First-principles data

r²SCAN ΔSCF predicts that an O vacancy defect (VO) in rutile SnO2 (No. 136) (charge +2, atom: Sn with 5 O at 1.97 to 2.05 Å, 2.3 Å from the defect) (remark: such values missed their lab check, which had only other elements) has a core-level Sn 3d binding-energy shift (relative to the perfect crystal) of 1.16 eV, an initial-state part of the Sn 3d shift (relative to the perfect crystal) of 1.24 eV and a final-state (screening) part of the Sn 3d shift (relative to the perfect crystal) of -0.08 eV.